First-principles data

gaseous CFBr2I⁻, doublet, anion of: dibromofluoroiodomethane | ωB97X-D3(BJ) | Hirshfeld spin population per Br atom 0.09 | I Hirshfeld spin population 0.43
gaseous RuO2Br2⁻, doublet, anion of: dibromodioxoruthenium | ωB97X-D3(BJ) | Hirshfeld spin population per Br atom -0.02